Computed values

According to SCAN+rVV10, H3OI in R3m (remark: doubtful: it relaxed to a cell whose proportions differ from the given one's by over 8%) has an E_form of -0.78 eV atom⁻¹.
According to HSE06, magnesium molybdate in I4_1/a has an E_form of -2.21 eV atom⁻¹. Experiment gives MgMoO4 (C2/m) a formation enthalpy of -1401.2 kJ/mol, or -2.4205 eV/atom (298 K).
According to PBEsol, A15 Ti3Ir has an E_form of -0.59 eV atom⁻¹.
At the PBEsol level, In2Ga3Al2Sb7 in R3m shows an E_form of -0.09 eV atom⁻¹.
At the PBEsol level, Ti2CB in P-3m1 shows an E_form of -0.65 eV atom⁻¹.
According to PET-OMat-S (machine-learned potential), Sr2LaTaSe6 in R-3 has an E_form of -1.47 eV atom⁻¹.
According to PBEsol, AuIn2 in Fm-3m has an E_form of -0.25 eV atom⁻¹. Measurements on it find a formation enthalpy of -18 kcal/mol (298.15 K).
At the r²SCAN+D3(BJ)-ATM level, LaPdGeO in P4/nmm shows an E_form of -1.63 eV atom⁻¹.
At the LDA level, MgRhCu2 in P4/mmm shows an E_form of -0.17 eV atom⁻¹.
At the MACE-MPA-0 (machine-learned potential) level, orthorhombic molybdenum nickel boride shows an E_form of -0.48 eV atom⁻¹.
At the PBEsol level, Mn2NiMoO6 in R3 shows an E_form of -1.51 eV atom⁻¹.
At the r2SCAN level, Sn3Ge2Pb in I-4m2 shows an E_form of 0.10 eV atom⁻¹.
At the r2SCAN level, Ca2Mg4Te3S3 in C2/m shows an E_form of -1.52 eV atom⁻¹.
At the PBEsol level, RbAgO2 in C2/c shows an E_form of -0.71 eV atom⁻¹.
According to LAK, Hf2GaN in P6_3/mmc has an E_form of -1.15 eV atom⁻¹.
According to PET-MAD-S 1.6 (machine-learned potential), BaMgCu2Al2 in P-3m1 has an E_form of -0.22 eV atom⁻¹.
According to r2SCAN, BaMg2S3 in P-3m1 has an E_form of -1.79 eV atom⁻¹.
At the optB88-vdW level, CsAuCdTe2 in Cmme shows an E_form of -0.65 eV atom⁻¹.
According to HSE06, ZrTiNSe in R3m (remark: doubtful: it includes the strain energy of another functional's geometry) has an E_form of -1.48 eV atom⁻¹.
At the r2SCAN level, Ni3InSn2 in P6/mmm shows an E_form of -0.24 eV atom⁻¹.
According to PBEsol, VW3CN3 in P3m1 has an E_form of -0.50 eV atom⁻¹.
At the PBEsol level, FrBrCl in C2/m shows an E_form of -1.42 eV atom⁻¹.
At the PBEsol level, gamma-magnesium hydride in Pbcn (started as Pbcn) shows an E_form of -0.21 eV atom⁻¹. When MgH2 (P42/mnm) is measured, the formation enthalpy is -74 kJ/mol (from hydrogen-saturated metal and H2 gas, van't Hoff plot).
According to vdW-DF, TiRhP in F-43m has an E_form of -0.94 eV atom⁻¹.
According to MACE-MPA-0 (machine-learned potential), LaCuIn in P6_3/mmc has an E_form of -0.35 eV atom⁻¹.
According to PBEsol, Ru2AuGa4 in I4/mmm has an E_form of -0.18 eV atom⁻¹.
At the RPA@r²SCAN level, VMo3 in Fm-3m shows an E_form of -0.10 eV atom⁻¹.
At the HSE06 level, Au3SbSe4 in P-43m shows an E_form of 0.19 eV atom⁻¹.
According to PBEsol, Ca6SnS8 in Fm-3m has an E_form of -1.86 eV atom⁻¹.
At the PBEsol+D3(BJ) level, CsRb2Na3Sb2 in R-3m shows an E_form of -0.44 eV atom⁻¹.
According to SOGGA, LuScTe in P4/nmm has an E_form of -0.85 eV atom⁻¹.
At the BEEF-vdW level, Ga3AlAs4 in Pmm2 shows an E_form of -0.38 eV atom⁻¹.